{"compound": "amorphous HfO2 with 6.7 OH per nm², then with OH replaced by Cl at 6.7 per nm²", "system": "recoil ejection of HfCl from the surface, outward normal recoil direction for the entire HfCl unit, held by 2 Hf-O and 3 Hf-Cl bonds to the surface, Hf 2.37 Å below the uppermost atom, 1.19 nm² slab at 0 K", "method": "RPBE on r²SCAN geometries", "remark": "not checked against measurements; a learned potential made the glass", "neutral HfCl removal energy at frozen geometry [eV]": 15.93}
{"compound": "initially bare TiN(111), ending in Ti, then modified (N replaced by 3 Cl: 3.2 per nm²)", "system": "recoil ejection of Cl from the surface, Cl knocked outward at 0° to the surface normal, no atom higher, 3 Cl-Ti bonds to the substrate, 0.93 nm² supercell at 0 K", "method": "PBEsol on r²SCAN geometries", "remark": "not checked against measurements", "energy to remove a neutral Cl atom to infinity without relaxation [eV]": 4.96}
{"compound": "HBr/Si(100) at a coverage of 0.8 HBr per nm² (starting from the clean p(2×2) buckled-dimer surface)", "system": "recoil ejection of H from the surface, momentum imparted along the outward normal to H lying 0.63 Å below the uppermost atom and held to the surface by 1 H-Si bond, 1.18 nm² surface cell at 0 K", "method": "r²SCAN+rVV10 on r²SCAN geometries", "remark": "the same calculation in r2SCAN missed its lab check on differences between elements' cohesive energies", "energy to remove a neutral H atom to infinity without relaxation [eV]": 3.50}